DFT results

[rev-vdW-DF2] hydroxylated α-cristobalite SiO2(101) (single silanols, 4.9 OH/nm²), band of the antisymmetric Mo-Cl stretch of Cl bonded to Mo (the lower in wavenumber of 2 such; one mode per cell) at the reacting site before the step O-MoCl4* + AlEt3 → O-MoEtCl3* + AlEt2Cl (earlier: MoCl5 binds at O-H and loses Cl as HCl), cell area 1.6 nm²: mean bond length ⟨r⟩ of the stretching bonds = 2.298 Å
[r2SCAN meta-GGA] amorphous In-Ga-Zn oxide (In:Ga:Zn = 5:1:3), O atom (bonded to 3 In and 1 Zn; 2.55 Å from the defect) at an O vacancy (charge 0; the missing O was bonded to 3 In and 1 Zn; nearest metals Zn at 1.7 Å, In at 2.0 Å, In at 2.2 Å, In at 2.8 Å and Zn at 3.0 Å) (remark: not checked against measurements; a learned potential made the glass; it may ionize in a larger cell; with the core hole its sign may differ): initial-state chemical shift of the O 1s binding energy from its mean in the defect-free film = -0.20 eV, initial-state chemical shift of the O 1s XPS binding energy from the same atom's defect-free value = 0.08 eV
[B3LYP-D4/C-PCM] the second transition state in the aqueous cleavage of the Si-N bond of SiCl(OH)2-NHSiH3 (a cluster model of nitride with leftover Cl) by two HF, 3 further explicit waters, etchant at 1 mol/L, its parts already together, associative path; at this point: H transfer: Si–N distance to the leaving group = 1.791 Å, magnitude of the unstable-mode frequency = 952 1/cm
[DFT (PBEsol)] IrAl (Pm-3m), randomly placed F atoms on Ir sites, 11.8 per 100 lattice sites, or 24% of the Ir sites (remark: the lattice partly rebuilt itself on relaxing; not fully relaxed): N(EF) = 0.23 states/(eV atom)
[rev-vdW-DF2] atomic F on the Ru(10-10) surface, the most weakly bound atom of an adsorbed layer of 10.1 F atoms/nm² (7 per cell), with the others left on the surface, most stable site: height of F relative to the top atomic plane of the clean surface = 1.29 Å, nearest F–Ru separation = 2.11 Å, r(F···F) to the closest other F in the layer = 2.73 Å, Bader effective charge of F = -0.58 e
[ωB97M-V/SMD//B3LYP-D4] the third transition state in the aqueous cleavage of the Hf-O bond of Hf(OH)3-OHf(OH)3 (a cluster model of HfO2) by oxalic acid, 3 further explicit waters, etchant at 1 mol/L, a path on which the metal first binds the new group; at this point: Hf-O breaks: Hf-O WBO (bond to leaving group) = 0.10, IAO atomic charge at the Hf centre = 1.74 e, intrinsic atomic orbital (IAO) charge of the departing oxygen = -0.81 e
[PW6B95-D3(BJ)//ωB97X-D3(BJ)] gas-phase reaction Al(CH3CH(CH3)O)(CH3)2 + Si(OH)3(Si(OH)3) → Al(CH3CH(CH3)O)(Si(OH)3)(CH3) + Si(OH)3(CH3), second reactant: a molecular model of an oxygen vacancy, which is an Si-Si bond; surface modeled: silica (remark: not checked against measurements; another of the model's groups binds in the highest saddle, which may lie too low; a lower saddle may exist): H(TS) − ΣH(isolated starting reactants) at 298 K for step 1 of 2 on the singlet path = -9.0 kJ mol⁻¹
[LAK ΔSCF on r²SCAN geometries] amorphous In-Ga mixed oxide with a molar In-to-Ga ratio of 1:2, In atom (with a share of the trapped electrons; neighbours O at 2.11, 2.32, 2.35, 2.39 and 2.44 Å; nearest metal In at 2.86 Å; 2.84 Å from the defect) at interstitial H (charge -1; as a hydroxyl; nearest metals Ga at 2.5 Å, Ga at 2.5 Å, Ga at 2.5 Å, Ga at 2.6 Å and In at 2.8 Å) (remark: not checked against measurements; a learned potential made the glass; metals trap two of the electrons, and in HSE06 such forms are almost never as stable as charge +1; includes a lasting rearrangement of the glass; without the cell's charged background, about 0.2 eV higher per unit of positive charge): In 3d core-level binding energy shift relative to the In average in the defect-free film = -0.22 eV
[rev-vdW-DF2] a 5-atom Zn cluster on bare InP(110), lowest form found, unreacted with the surface (remark: the same calculation in r2SCAN+rVV10 missed its lab check; the flat form isn't level): per-atom energy with the bulk metal as zero = 0.38 eV, per-atom atomisation energy of the adsorbed cluster into gas-phase atoms, leaving the clean slab = 0.73 eV
[r2SCAN meta-GGA] amorphous In-Ga-Zn oxide (In:Ga:Zn = 2:1:2), In atom (bonded to 6 O; 3.02 Å from the defect) at interstitial H (charge -1; as H on metal; nearest metals Ga at 1.7 Å, In at 1.8 Å, Zn at 3.0 Å, In at 3.0 Å and Zn at 3.1 Å) (remark: such values missed their lab check, which had only other elements; a learned potential made the glass; usually not the lowest form at this charge; includes a lasting rearrangement of the glass): ¹¹⁵In C_Q = -199 MHz, quadrupolar asymmetry parameter ηQ = 0.40
[HSE06-D3(BJ)//r²SCAN+rVV10] Si(100)-(2×1) surface with one NH2 and one H per dimer (all NH2 on the same side of the dimer row), etch step (*Si)2(*SiH)Si(NH2) + HBr(g) → (*Si)(*SiH)SiBr(NH2) + *SiH (HBr breaking the Si-Si back bond), 1.18 nm² surface cell (remark: not checked against measurements; a proton is already shared or passed in the adsorbed state): binding energy of the reactant to the surface (negative if bound) = -1.13 eV
[r²SCAN+rVV10] (100) germanium with a 2×1 dimer reconstruction and every dimer atom singly H-terminated, etch step Br2(g) → Br (held as an anion, near the surface but with no covalent bond to it) + Br (on a further Ge and a further Ge), with the surface's Ge-Ge parted (the first reaction of Br2 near the Ge-Ge back bond of (*Ge)2GeBr2; once the site has reacted with 1 HBr), 1.28 nm² surface cell: zero-point vibrational energy (ZPVE) correction to the barrier height from the adsorbed state = 0.00 eV, zero-point energy correction to the TS energy with respect to the isolated reactants = 0.01 eV, ZPE correction to E_ads (before reaction) = 0.01 eV, zero-point vibrational energy (ZPVE) contribution to the reaction energy from isolated reactants to product = 0.02 eV
[ωB97X-D3(BJ)] transition state of the gas-phase ligand exchange Ru(C2H5)Cp(CO)2 + BCl3 → RuCpCl(CO)2 + BCl2CH2CH3, on the singlet potential energy surface: abs(ν_imag) = 146 1/cm, Hirshfeld fragment charge (first reactant) = 0.51 e
[DD-PBE0 on HSE06 geometries] alpha-Al2O3 (R-3c), interstitial Rh, charge 0, spin 1/2, about C1 symmetry, nucleus: O with 4 Al at 1.89 to 2.01 Å and 1 Rh at 2.41 Å, 2.41 Å from the atom with the most spin: Fermi contact hyperfine coupling a_iso of ¹⁷O = -43.4 MHz, ¹⁷O anisotropic hfi parameter (A∥ − a)/2 = -7.36 MHz, ∫(ρ↑ − ρ↓) dV over the atom's Voronoi cell = 0.046 electrons
[ωB97M-V//ωB97X-D3(BJ)] the gas-phase ion-pair formation e⁻ + GaH(NMe2)2 → GaH(NMe2)⁻ + NMe2⁺ (rearranged) + e⁻ (remark: not checked against measurements): 0 K thermochemical threshold energy = 7.58 eV
[rev-vdW-DF2] RuF(ads) on RuAl(110) with Al/Ru termination (remark: this method missed its lab check): formation energy w.r.t. Ru(s) + HF(g) + H2(g) = 0.43 eV
[ωB97M-V/SMD//B3LYP-D4] first saddle point on the pathway for aqueous-phase Si–N cleavage by H3PO4 in a Si(OH)3–NHSiH3 cluster representing silicon nitride, no further explicit waters, etchant at 1 mol/L, associative path; at this point: Si-O forms: Si-N WBO (bond to leaving group) = 0.56, IAO atomic charge at the Si centre = 1.91 e, intrinsic atomic orbital (IAO) charge of the departing nitrogen = -0.95 e, forming-bond Si–O Wiberg index = 0.05
[rev-vdW-DF2] Al(CH3)3 adsorbed on aluminum-terminated Al3Ta(110) after deposition of 17.2 at./nm² of aluminum, surface cell area 1.4 nm²: net QTAIM charge on the adsorbate = -0.15 e, work function change upon adsorption, ΔΦ = 0.16 eV, top harmonic vibrational frequency of the adsorbed species = 2997 1/cm
[RPBE//rev-vdW-DF2] the reaction AlI3* → AlI2* + I* on Al/Co-terminated CoAl(110) precovered with 6.6 Cl per nm², 0.91 nm² cell (remark: the saddle has no imaginary mode on a rigid slab; the layer rearranges into a higher form than its reference, and a lower one may exist; it binds differently on the clean surface): TS energy shift, covered minus clean surface, gas-referenced = 3.08 eV
[HSE06 hybrid DFT] cubic diamond (carbon), beryllium–vacancy pair, charge -1, spin 1/2, about Cs symmetry, nucleus: C with 4 C at 1.53 to 1.54 Å, 2.43 Å from the atom with the most spin, mean of 2 alike: smallest-magnitude principal component of the carbon-13 HFC tensor = 22.5 MHz, ¹³C hyperfine tensor eigenvalue with the second-largest absolute value = 22.7 MHz, ¹³C hyperfine tensor eigenvalue with the largest absolute value = 35.2 MHz, core-polarization correction to the ¹³C Fermi-contact hyperfine coupling = -3.98 MHz
[r²SCAN ΔSCF on r²SCAN+rVV10 geometries] hydroxylated monoclinic HfO2(-111) surface (2.3 terminal OH/nm², 2.3 bridging OH/nm²), Al atom (bonded to 3 N, and to O of the surface) of intact adsorbed Al(NMe2)3, at a coverage of 0.76/nm² (remark: its lab check passed, but had no case like this; its calibration, in a metal, may not carry over): binding energy Eb of the aluminum 2p3/2 level with respect to the vacuum level of the surface without adsorbates (calibrated to one measured line) = 78.33 eV
[B3LYP-D4/C-PCM] first TS on the Si–O cleavage pathway for water attack on the SiO2 model cluster Si(OH)2F-OSiH3 in aqueous solution, 2 further explicit waters, in pure water, associative path; at this point: Si-O forms: Si–O distance to the leaving group = 1.621 Å, magnitude of the unstable-mode frequency = 162 1/cm, interatomic distance r(Si-O) for the developing bond = 2.279 Å, attack angle relative to the bond to the leaving group = 81 degrees
[r²SCAN ΔSCF] amorphous In-Zn mixed oxide with a molar In-to-Zn ratio of 1:1, In atom (neighbours O at 2.04, 2.04, 2.10, 2.20 and 2.59 Å; nearest metal Zn at 3.00 Å; 2.74 Å from the defect) at an O vacancy (charge +2; the missing O was bonded to 4 In; nearest metals In at 2.6 Å, In at 2.7 Å, In at 2.7 Å, In at 2.8 Å and Zn at 3.4 Å) (remark: not checked against measurements; a learned potential made the glass; includes a lasting rearrangement of the glass; without the cell's charged background, about 0.2 eV higher per unit of positive charge): In 3d core-level binding energy shift relative to the In average in the defect-free film = 0.48 eV
[r²SCAN+rVV10] shorted capacitor of polar (Pca21) Hf0.5Zr0.5O2 (001) on Ti-ended TiN(111) and under Al(111), 8 cation planes thick, ordered alloy, rock-salt TiN and fcc Al strained to fit the film, abrupt single-domain model, polarization counted from cubic fluorite, polarized away from the top interface (remark: not checked against measurements; the top electrode is strained by up to 6.9%; an electrode reconstructed; the film became distorted at an interface): out-of-plane electric field Ez inside the film (negative if antiparallel to P) = -5.3 MV/cm